Calculated properties

| compound | system | method | result |
|---|---|---|---|
| hexagonal GaN | O-for-N substitution complexed with a H interstitial (O(N)–H(i)), charge 0, Cs symmetry | RPBE at r2SCAN's lattice | average H–Ga bond length over 2 bonds to the defect H 1.721 Å; average O–Ga bond length over 2 bonds to the defect O 1.940 Å |
| beta-Ga2O3 | Sn-for-Ga substitution complexed with a H interstitial (Sn(Ga)–H(i)), charge 0, at a 6-fold site of Ga, Cs symmetry | HSE06 at r2SCAN's lattice | average H–Ga bond length over 2 bonds to the defect H 1.704 Å |